## Co2 Ga1 Hf1 (space group No. 194)
r2SCAN meta-GGA results
DOS near EF (about ±0.4 eV): 1.117 states/eV per atom

## Heusler MgNi2Sb, substitutional Pb impurity at the Sb site (PbSb), 1 in 8
r2SCAN meta-GGA results
DOS near EF (about ±0.4 eV): 0.440 states/eV per atom

## As2 Mg1 Pd4 (space group No. 1), neutral Mg vacancy (VMg) (12-fold site), 28-atom cell
MS-PBEl results
DOS near EF (about ±0.4 eV): 0.404 states/eV per atom

## Cr2Ta2C3 (space group P-1)
HSEsol results
DOS near EF (about ±0.4 eV): 0.286 states/eV per atom

## C6 Cr1 Nb2 Ta3 (space group No. 156), substitutional Fe impurity at the Cr site (FeCr), 1 in 4
HSEsol results
remark: doubtful: the cell isn't fully relaxed
DOS near EF (about ±0.4 eV): 0.241 states/eV per atom
spin polarization ratio near the Fermi energy: -12.23 %
cell spin magnetic moment: 11.07 Bohr magnetons
highest spin moment of any atom: 3.557 Bohr magnetons

## Pt2B (space group P63/mmc)
vdW-DF-cx results
DOS near EF (about ±0.4 eV): 0.505 states/eV per atom

## Y2ZnAl (space group Fm-3m)
r2SCAN+SOC results
DOS near EF (about ±0.4 eV): 0.568 states/eV per atom

## Mo2 Ta5 (space group No. 166), substitutional Zr impurity at the Ta site (ZrTa) (next to 4 Mo and 10 Ta), 2.5% Zr
r2SCAN meta-GGA results
DOS near EF (about ±0.4 eV): 0.903 states/eV per atom

## ordered Hf0.5Ti0.5TaCr (space group No. 12)
r2SCAN+rVV10 results
DOS near EF (about ±0.4 eV): 0.947 states/eV per atom

## Ir1 Si2 Ti2 (space group No. 12)
sX-LDA results
DOS near EF (about ±0.4 eV): 0.500 states/eV per atom

## Y3Ta6ON11 (space group Cm), middle pair
DFT (PBEsol) results
DOS near EF (about ±0.4 eV): 0.203 states/eV per atom

## La1 Pt3 Sn1 (space group No. 99)
r2SCAN meta-GGA results
DOS near EF (about ±0.4 eV): 0.399 states/eV per atom

## Ag7 Ga2 Mg3 (space group No. 139), neutral Mg vacancy (VMg) (14-fold site), 24-atom cell
r2SCAN meta-GGA results
DOS near EF (about ±0.4 eV): 0.278 states/eV per atom

## In1 Mg1 Ni2 (space group No. 123), substitutional Li impurity at the Mg site (LiMg), 1 in 8
optB88-vdW results
DOS near EF (about ±0.4 eV): 0.518 states/eV per atom

## Cu1 Rh1 Si2 Zr1 (space group No. 119)
SCAN results
DOS near EF (about ±0.4 eV): 0.456 states/eV per atom

## TaMo4CN4 (space group P3m1), P substituting for C, 1 in 4
r2SCAN meta-GGA results
DOS near EF (about ±0.4 eV): 0.412 states/eV per atom

## MnCo2Al3 (space group P4/mmm), neutral Al vacancy (14-fold site), 24-atom cell
DFT-LDA results
DOS near EF (about ±0.4 eV): 0.582 states/eV per atom
spin polarization ratio near the Fermi energy: -22.03 %
cell spin magnetic moment: 8.501 Bohr magnetons
highest spin moment of any atom: 2.129 Bohr magnetons

## Pt3AgZn2 (space group P4/mmm)
DFT (PBEsol) results
DOS near EF (about ±0.4 eV): 0.308 states/eV per atom

## Au2 Rh1 Y1 (space group No. 123)
r2SCAN+SOC results
DOS near EF (about ±0.4 eV): 0.166 states/eV per atom

## As1 S2 Sc3 (space group No. 164), substitutional P impurity at the As site (PAs), 1 in 4
r2SCAN meta-GGA results
DOS near EF (about ±0.4 eV): 0.437 states/eV per atom

## TaW3Se6Te2 (space group Pmm2), Bi substituting for Se (site 1 of 3), 2.78% Bi
rVV10 results
DOS near EF (about ±0.4 eV): 0.366 states/eV per atom

## ordered Ba0.5Ca0.5Au (space group No. 123)
HSE06 hybrid DFT results
DOS near EF (about ±0.4 eV): 0.576 states/eV per atom

## HfIr3 (space group Pm-3m)
sX-LDA results
DOS near EF (about ±0.4 eV): 0.553 states/eV per atom

## BaCa2Zn2Ga2 (space group R-3m), neutral O interstitial, 28-atom cell
DFT (PBEsol) results
remark: doubtful: the average over energy may be far from the value at the Fermi level itself, and can even change the other way
DOS near EF (about ±0.4 eV): 0.539 states/eV per atom